Task: estimate the r2SCAN on r2SCAN+rVV10 geometries result for a surface O atom (bonded to Sn, and to Hf of the adsorbate; level with the adsorbate-free surface's top heavy atom) beside the adsorbed product of the step O-H* + HfCl4 → O-HfCl3* + HCl on hydroxylated rutile SnO2(110), with 4.7 terminal OH and 4.7 bridging OH per nm² (at a coverage of 0.78/nm²) (remark: the product may have lower forms).
Answer: Bader charge on O in the ground state -1.21 e and Q_Bader of O (final state, incl. core-hole charge) -0.74 e

Task: estimate the DFT-r2SCAN result for C on O's site next to N on O's site in beta-Ga2O3 (space group C2/m) (charge +3, on the O site with 3 Ga at 1.84 to 1.94 Å).
Answer: Bader charge of one O atom 1.7 Å from the defect center -1.24 e, Bader charge of one Ga atom 2.1 Å from the defect center 1.74 e, Bader charge of one Ga atom 2.5 Å from the defect center 1.87 e, average Bader charge of 2 Ga atoms 2.7 Å from the defect center 1.96 e, Bader charge of one O atom 2.8 Å from the defect center -1.30 e and Bader charge of one Ga atom 3.0 Å from the defect center 1.90 e